Simulation summary

[rev-vdW-DF2] ZrCl4 adsorbed on θ-TaN(0001), with a full layer of NH in the places of the next N, coverage 1.12 per nm², intact (remark: an idealized termination): shortest bond from adsorbate Zr to surface N = 2.31 Å